Calculated properties

Task: estimate the r²SCAN result for the YRu (111) surface [Pm-3m].
Answer: surface energy per unit area 1.52 J/m^2

Q: What does optB86b-vdW give for strontium bromide iodide (SrIBr) [Pnma]?
A: The volume is 32.9 Å³ per atom.